Computed values

r2SCAN meta-GGA run on interstitial H near the interface of SiO2 on relaxed Si0.75Ge0.25(001), 0.2 Å into the Si0.75Ge0.25 from interface 1, 2 Si neighbours at charge +1, 1 Si at charge -1 (remark: one site in one model; its depth differs with its charge; the same calculation in HSE06 missed its lab check) finished: effective correlation energy U_eff at charge state 0 = -0.33 eV
r2SCAN meta-GGA run on Al replacing In near the interface of an amorphous Al2O3 layer on amorphous In3GaZn2O8, z = 2.3 Å into a-In3GaZn2O8 (z = 0 at interface 1), bonding neighbors: 5 O (remark: one site in one model; involves a charge at which the stack's own anions bond to each other; the same calculation in HSE06 missed its lab check) finished: effective correlation energy U_eff at charge state +1 = 0.14 eV